DFT results

Within r2SCAN+rVV10, MgTi₃S₆ in P3̄m1 is found to have a mean Bader charge (Mg) of 1.70 e, a mean Bader charge (Ti) of 1.75 e and a mean Bader charge (S) of -1.16 e.
RbAgPuS₃ in Cmcm was studied in r2SCAN+rVV10, where its mean Bader charge (Rb) equals 0.83 e, its mean Bader charge (Ag) equals 0.29 e, its mean Bader charge (Pu) equals 1.92 e and its mean Bader charge (S) equals -1.01 e.
Ni₇Ga₂Ge₂ in P6̄m2 was studied in DFT-r2SCAN, where its mean Bader charge (Ni) equals -0.17 e, its mean Bader charge (Ga) equals 0.41 e and its mean Bader charge (Ge) equals 0.18 e.
Ca2Ni4InSb3 in P-4m2 was studied in DFT-r2SCAN, where its mean Bader charge (Ca) equals 1.41 e, its mean Bader charge (Ni) equals -0.43 e, its mean Bader charge (In) equals 0.17 e and its mean Bader charge (Sb) equals -0.42 e.